Calculated properties

crystal  space group  system  functional  ΔHf [eV per atom]  observed
tetragonal CeCo₉Si₄  I4/mcm  -  r2SCAN  -0.39  -
Mo4AlB3  I4/mcm  -  PBE  -0.36  -
orthorhombic ZnGaAsTe  Pmn2₁  -  r2SCAN+rVV10  -0.43  -
triclinic TaTcO₄  P1̄  nonmagnetic calculation  r2SCAN  -2.30  -
monoclinic Cu₂Be₇Te₈  Pm  -  r2SCAN  -0.34  -
TaO2F  Pc  -  r2SCAN+rVV10  -3.17  -
cubic In₂SnCl₆  Fm3̄m  -  HSEsol  -1.00  -
orthorhombic WBeSi  Cmcm  -  r2SCAN  -0.06  -
monoclinic NaTi₂O₄  P2/m  -  r2SCAN+U  -2.96  -
orthorhombic Ta₃Co₂Si₂P  Cmcm  -  r2SCAN  -0.68  -
trigonal Na₂PtBr₆  P3̄1m  -  r2SCAN+rVV10  -0.90  Na2PtBr6 (phase not stated): formation enthalpy = -221.8 kcal/mol (298 K)
cubic FeCo₂Rh  Fm3̄m  -  r2SCAN  -0.07  -
cubic LaPtSi  P2₁3  -  r2SCAN  -1.25  -
hexagonal Be₂NbN₃  P6₁  -  r2SCAN  -1.13  -
orthorhombic Li₁₀B₂N₅  Immm  -  r2SCAN  -0.71  -
orthorhombic RhAsSe  Pca2₁  -  r2SCAN  -0.67  -